DFT results

In2PbF4, neutral Pb-on-In antisite in a sheet, 28-atom cell; r2SCAN; out-of-plane distance between the outermost atoms 5.906 angstrom; average nearest-neighbor outward relaxation at the defect site -0.039 angstrom; greatest distance moved by any host atom 0.091 angstrom